First-principles data

crystal	system	method	remark	highest harmonic wavenumber of H [cm-1]	Bader charge of H [e]
hydrogen interstitial in a-Ga₂O₃	charge -1, with H bonded to Ga at 1.60 Å, and 2.55 Å from the nearest O	r²SCAN	a learned potential made the glass; this method's wavenumbers just missed their lab check	1734	-0.45
one H trapped in an O vacancy in amorphous InGaZnO₄	charge -1, with H bonded to Ga at 1.59 Å, In at 2.39 Å, and 2.30 Å from the nearest O	r²SCAN	a learned potential made the glass; this method's wavenumbers just missed their lab check	1813	-0.46
one H atom captured in an O vacancy in a-InGaZnO_x (In:Ga:Zn = 2:1:2)	charge +1, with H bonded to In at 1.81 Å, In at 1.94 Å, and 2.63 Å from the nearest O	r²SCAN	a learned potential made the glass; this method's wavenumbers just missed their lab check	1733	-0.45
H interstitial in 1:2:1 (In:Ga:Zn) amorphous In-Ga-Zn oxide	charge -1, with H bonded to Ga at 1.63 Å, Ga at 1.77 Å, and 2.44 Å from the nearest O	r²SCAN	a learned potential made the glass; this method's wavenumbers just missed their lab check	1893	-0.48